Formula & Symmetry & Case & Method & Remark & Result & observed \\
\hline
SrMgCu$_{2}$Ga$_{2}$ (11-20) surface & P-3m1, #164 & 8.5 Å slab & r2SCAN & - & D(E) averaged from about 0.2 eV below to about 0.2 eV above E$_{F}$ 0.381 states/eV per atom & - \\
Na$_{2}$MnSnO$_{4}$ & P2/m, #10 & neutral O vacancy (next to 1 Mn, 3 Na and 2 Sn), 32-atom cell, chemical potentials of the pure elements & r2SCAN & - & energy of formation 5.11 eV & - \\
SiS$_{2}$ & - & thin (010)-oriented layer, with a thickness of about 12 Å & HSE06 & - & computed band-gap energy 3.65 eV & - \\
ScHfPd$_{6}$ & P4/mmm, #123 & substitutional Cu impurity at the Pd site (next to 8 Pd and 4 Sc), sublattice concentration 1/24 & PBEsol & doubtful & D(E) averaged from about 0.4 eV below to about 0.4 eV above E$_{F}$ 0.224 states/eV per atom & - \\
HfNbCS & P-6m2, #187 & - & PBEsol & - & mean atomic volume 13.9 A^3/atom & - \\
LaCoAl$_{6}$ & P4/mmm, #123 & substitutional Ga impurity at the Al site (5-fold site), sublattice concentration 1/24 & HSE06 & doubtful: it includes the strain energy of another functional's geometry & substitutional energy -0.50 eV & - \\
SrHOBr & P63mc & Cl substituting for O, 1 in 8 & PBEsol+D3 & - & computed largest energy gap near the Fermi level 1.455 eV; computed E$_{LUMO}$ − E$_{HOMO}$ 1.455 eV & - \\
ScSnTe & P4/nmm & - & LDA & - & formation energy from the elements -0.87 eV/atom & - \\
Nb$_{2}$Sn (001) surface & I4/mmm, #139 & 13.6 Å slab & MVS & - & work function φ 3.46 eV & - \\
CaAuAs & P31m, #157 & substitutional Si impurity at the As site (next to 3 Au and 6 Ca), sublattice concentration 1/9 & PBEsol & - & substitutional energy 0.69 eV & - \\
Ti$_{2}$CoNi & Amm2, #38 & - & HSEsol & - & D(E) averaged from about 0.4 eV below to about 0.4 eV above E$_{F}$ 0.485 states/eV per atom & - \\
Ag$_{2}$SnSe$_{3}$ (010) surface & Fdd2, #43 & 19.2 Å slab & HSE06 & - & computed band-gap energy 1.02 eV & bulk Ag2SnSe3 (phase not stated): band gap = 0.81 eV (293 K, photoelectric measurements) \\